Computed values

hybrid DFT (HSE06) predicts that LuAlO3 (space group R3c) has a calculated Eg (direct) of 7.01 eV.